Computed values

DFT-PBEsol run on YInN2 in I-42d finished: elastic stiffness c33 = 149.5 GPa, elastic stiffness c44 = 56.12 GPa, Poisson's ratio from the Hill-averaged bulk and shear moduli = 0.377, isotropic aggregate VP = 5.410 km/s, transverse sound velocity vt of the polycrystalline aggregate = 2.402 km/s, θD from the mean sound velocity = 316.1 K
SG4 run on BaPbSe2 in P63/mmc (remark: without LO-TO splitting) finished: top zone-centre optical mode = 167 cm-1
DFT-PBEsol run on ordered Rb0.5Li0.5Br in Immm, ε_[100] = -0.75%, uniaxial finished: frequency of the lowest Γ-point optical mode (negative values denote imaginary frequencies) = 21.22 cm-1, mean clamped-ion dielectric constant = 2.820, directionally averaged long-wavelength refractive index = 1.679
PET-MAD-S 1.6 (machine-learned potential) run on brownmillerite Ba2In2O5, uniaxially strained by +2.4% along [100], zero transverse strain finished: E_strained − E_unstrained = 4.548 meV/atom, uniaxial tensile stress (negative in compression) = 3.462 GPa
DFT-PBEsol run on YPt6Sb in P4/mmm finished: bulk modulus = 207 GPa
DFT-PBEsol run on NbTiPd2Cu2Al2 in P-4m2 finished: electrical resistivity at 300 K = 47.4 μΩ·cm
optB88-vdW run on HfS3 in P21/m, ε_[010] = -1.5%, uniaxial finished: E_strained − E_unstrained = 2.248 meV/atom, uniaxial tensile stress (negative in compression) = -2.363 GPa
SCAN+rVV10 run on InGa5As6 in P31m finished: E_form = -0.33 eV atom⁻¹
MS-PBEl run on ZrAu2Al in Fm-3m finished: computed band gap Eg = 0.00 eV
DFT (r2SCAN) run on In4SiGe3O14 in P1 (remark: doubtful: the cell isn't fully relaxed) finished: average volume per atom = 12.6 Å³/atom
HSEsol run on ordered Sn0.5Ge0.5 in P63mc finished: computed band gap Eg = 0.00 eV
DFT (r2SCAN) run on CsHgF in P4/nmm (remark: without LO-TO splitting) finished: top zone-centre optical mode = 156 cm-1
r2SCAN+rVV10 run on Zn3Al2 in I4/mmm (remark: doubtful: it includes the strain energy of another functional's geometry) finished: E_form = 0.04 eV atom⁻¹
DFT (r2SCAN) run on NaIn2GaBr4 in P2/m finished: E_form = -1.01 eV atom⁻¹
HSE03 run on SrRu2Si2 in I4/mmm finished: average volume per atom = 18.3 Å³/atom
DFT-PBEsol run on ordered Ge0.25Si0.75O2 in Cmmm finished: computed smallest direct gap = 3.851 eV